Calculated properties

| formula | symmetry | theory | result |
|---|---|---|---|
| Y3ZrN4 | Cmmm | DFT-r2SCAN | elastic tensor component C11 378 GPa; elastic tensor component C12 94.5 GPa; elastic tensor component C13 105 GPa; elastic tensor component C22 400 GPa; elastic tensor component C23 91.7 GPa; elastic tensor component C33 377 GPa |
| spinel cadmium indium oxide | - | DFT-r2SCAN | elastic tensor component C11 188 GPa; elastic tensor component C12 127 GPa; elastic tensor component C44 64.1 GPa |
| Fe₃Ir₂ | C2/m, no. 12 | DFT-r2SCAN | elastic tensor component C46 2.9 GPa |
| NbW₃Mo₂ | Imma, no. 74 | DFT-r2SCAN | elastic tensor component C11 447 GPa; elastic tensor component C12 174 GPa; elastic tensor component C13 221 GPa; elastic tensor component C22 489 GPa; elastic tensor component C23 171 GPa; elastic tensor component C33 441 GPa |
| TiV₃O₈ | Cc, no. 9 | r²SCAN+U | elastic tensor component C11 278 GPa; elastic tensor component C12 112 GPa; elastic tensor component C13 132 GPa; elastic tensor component C22 246 GPa; elastic tensor component C23 120 GPa; elastic tensor component C33 288 GPa |
| Gd₂Ir₃Al₉ | Cmcm, no. 63 | DFT-r2SCAN | elastic tensor component C44 95.7 GPa; elastic tensor component C55 95.3 GPa; elastic tensor component C66 82.9 GPa |
| La8AuGa2 | C2/m | DFT-r2SCAN | elastic tensor component C44 24.3 GPa; elastic tensor component C55 7.0 GPa; elastic tensor component C66 19.3 GPa; elastic tensor component C15 1.7 GPa; elastic tensor component C25 -4.6 GPa; elastic tensor component C35 -2.1 GPa |
| Ni₃InAl₂ | P4/mmm, no. 123 | DFT-r2SCAN | elastic tensor component C11 214 GPa; elastic tensor component C12 145 GPa; elastic tensor component C13 118 GPa; elastic tensor component C33 242 GPa; elastic tensor component C44 93.2 GPa; elastic tensor component C66 105 GPa |
| K2S2 | P-62m | r²SCAN+rVV10 | elastic tensor component C11 38.0 GPa; elastic tensor component C12 19.3 GPa; elastic tensor component C13 14.5 GPa; elastic tensor component C33 30.3 GPa; elastic tensor component C44 13.6 GPa |
| Zn₂SnSiN₄ | I-4, no. 82 | DFT-r2SCAN | elastic tensor component C11 254 GPa; elastic tensor component C12 136 GPa; elastic tensor component C13 147 GPa; elastic tensor component C33 257 GPa; elastic tensor component C44 132 GPa; elastic tensor component C66 124 GPa |
| Hf₄C₃N | R-3m, no. 166 | DFT-r2SCAN | elastic tensor component C11 522 GPa; elastic tensor component C12 118 GPa; elastic tensor component C13 120 GPa; elastic tensor component C33 509 GPa; elastic tensor component C44 202 GPa; elastic tensor component C14 -0.6 GPa |
| Sr₃Cu₃(PO₄)₄ | P2₁/c, no. 14 | DFT-r2SCAN | elastic tensor component C46 -0.4 GPa |
| Ta14AuS2 | R-3 | DFT-r2SCAN | elastic tensor component C11 323 GPa; elastic tensor component C12 140 GPa; elastic tensor component C13 165 GPa; elastic tensor component C33 350 GPa; elastic tensor component C44 111 GPa; elastic tensor component C14 8.7 GPa |
| Rb₂KRhH₆ | Fm-3m, no. 225 | DFT-r2SCAN | elastic tensor component C11 50.0 GPa; elastic tensor component C12 14.6 GPa; elastic tensor component C44 16.7 GPa |
| ZrTi₄N₆ | Cmcm, no. 63 | DFT-r2SCAN | elastic tensor component C11 601 GPa; elastic tensor component C12 137 GPa; elastic tensor component C13 145 GPa; elastic tensor component C22 500 GPa; elastic tensor component C23 156 GPa; elastic tensor component C33 406 GPa |
| MgInBi | F-43m, no. 216 | r²SCAN+rVV10 | elastic tensor component C11 75.4 GPa; elastic tensor component C12 23.7 GPa; elastic tensor component C44 5.1 GPa |
| HfPdPtAu | I-4m2, no. 119 | DFT-r2SCAN | elastic tensor component C11 271 GPa; elastic tensor component C12 175 GPa; elastic tensor component C13 161 GPa; elastic tensor component C33 304 GPa; elastic tensor component C44 102 GPa; elastic tensor component C66 116 GPa |
| Ca₂RhAl₃ | P6₃/mmc, no. 194 | DFT-r2SCAN | elastic tensor component C11 132 GPa; elastic tensor component C12 38.1 GPa; elastic tensor component C13 46.6 GPa; elastic tensor component C33 173 GPa; elastic tensor component C44 56.7 GPa |
| Nb₂Zn₃Al₃ | Pmmm, no. 47 | DFT-r2SCAN | elastic tensor component C44 94.9 GPa; elastic tensor component C55 89.6 GPa; elastic tensor component C66 106 GPa |
| ScTiTaO₆ | P4₂nm, no. 102 | DFT-r2SCAN | elastic tensor component C11 263 GPa; elastic tensor component C12 173 GPa; elastic tensor component C13 143 GPa; elastic tensor component C33 480 GPa; elastic tensor component C44 97.4 GPa; elastic tensor component C66 215 GPa |
| Ti₆CoSb₂ | P-62m, no. 189 | DFT-r2SCAN | elastic tensor component C11 222 GPa; elastic tensor component C12 103 GPa; elastic tensor component C13 76.1 GPa; elastic tensor component C33 170 GPa; elastic tensor component C44 85.7 GPa |
| germanium antimonide | C2/m, no. 12 | r²SCAN+rVV10 | elastic tensor component C44 18.5 GPa; elastic tensor component C55 16.6 GPa; elastic tensor component C66 42.6 GPa; elastic tensor component C15 14.1 GPa; elastic tensor component C25 7.5 GPa; elastic tensor component C35 10.7 GPa |
| Y₂HfN₃ | P-3m1, no. 164 | DFT-r2SCAN | elastic tensor component C11 398 GPa; elastic tensor component C12 102 GPa; elastic tensor component C13 110 GPa; elastic tensor component C33 401 GPa; elastic tensor component C44 157 GPa; elastic tensor component C14 10.5 GPa |
| Cs₂RbSb₂Cl₉ | P-3m1, no. 164 | r²SCAN+rVV10 | elastic tensor component C11 25.0 GPa; elastic tensor component C12 10.2 GPa; elastic tensor component C13 10.0 GPa; elastic tensor component C33 32.2 GPa; elastic tensor component C44 8.2 GPa; elastic tensor component C14 0.0 GPa |